Computed values

RaCuO2 (Cmcm) | r2SCAN | electron effective mass: 2.70 electron masses
CsPbAs (R3m) | r²SCAN+rVV10 | electron effective mass: 0.40 electron masses
Au$_2$SiS$_3$ (Pnnm) | r²SCAN+rVV10 | electron effective mass: 0.55 electron masses
PbZrF6 (Cmme) | r2SCAN | electron effective mass: 2.10 electron masses
AuCm3O6 (P-1) | r2SCAN | electron effective mass: 1.90 electron masses
Y$_2$O$_2$Te (Fddd) | r2SCAN | electron effective mass: 0.77 electron masses
Tl$_3$IF$_2$ (P2$_1$/m) | r²SCAN+rVV10 | electron effective mass: 0.48 electron masses
Ag$_2$CrS$_2$F (P$\bar{3}$m1) | r2SCAN | electron effective mass: 0.36 electron masses
Mg$_2$GaSbN$_4$ (Pmn2$_1$) | r2SCAN | electron effective mass: 0.21 electron masses
TaP$_4$S$_6$Cl$_5$ (P$\bar{1}$) | r²SCAN+rVV10 | electron effective mass: 6.90 electron masses
NaUVO$_5$ (C2/c) | r²SCAN+U | electron effective mass: 5.40 electron masses
Bi$_2$CdPtO$_6$ (R3) | r2SCAN | electron effective mass: 0.65 electron masses
LiSnAsF6 (P3) | r²SCAN+rVV10 | electron effective mass: 1.30 electron masses
C$_{11}$H$_{11}$N$_3$O$_2$ (Cc) | r²SCAN+rVV10 | electron effective mass: 6.70 electron masses
BaFeRhO6 (P312) | r²SCAN+U | electron effective mass: 26.00 electron masses
GaTiF$_6$ (P$\bar{1}$) | r²SCAN+U | electron effective mass: 9.70 electron masses
MnFe$_3$Cr$_2$(PO$_4$)$_6$ (P1) | r²SCAN+U | electron effective mass: 10.00 electron masses
TlHoTe$_2$ (R$\bar{3}$m) | r²SCAN+rVV10 | electron effective mass: 0.55 electron masses
NaCoAsCl$_6$ (P312) | r²SCAN+U | electron effective mass: 25.00 electron masses
LiTeF5 (Cc) | r2SCAN | electron effective mass: 1.50 electron masses
Ag$_2$Cr$_2$PS$_6$ (C2/m) | r2SCAN | electron effective mass: 6.70 electron masses
Rb2AgSc3F12 (R-3m) | r2SCAN | electron effective mass: 0.75 electron masses
PrRhO$_3$ (Pnma) | r2SCAN | electron effective mass: 2.20 electron masses
AgBi2SbO6 (R3) | r2SCAN | electron effective mass: 1.80 electron masses